Task: estimate the r2SCAN result for a Zn atom (bonded to 4 O; 3.89 Å from the defect) at an O vacancy holding one H (charge -1; as H on metal; the missing O was bonded to 1 In, 1 Ga and 2 Zn; nearest metals Zn at 1.8 Å, In at 2.0 Å, Ga at 2.2 Å, Zn at 2.3 Å and In at 3.4 Å) in amorphous InGaZnO4 generated with a cooling rate of 270 K/ps (remark: such values missed their lab check; a learned potential made the glass; it may ionize in a larger cell; metals trap two of the electrons, and in HSE06 such forms are almost never as stable as charge +1; includes a lasting rearrangement of the glass).
Answer: nuclear quadrupole coupling constant C_Q of ⁶⁷Zn 30.6 MHz and EFG asymmetry parameter η 0.42